Computed values

compound, space group, theory, result, experiment
Sc₂Pd₂LiAu, No. 38, PBEsol, Debye temperature from elastic constants 260.5 K, -
Ga₂Te₃, No. 109, LDA, formation enthalpy -0.25 eV atom⁻¹, "Ga2Te3 (α, F-43m): formation enthalpy = -239 kJ/mol"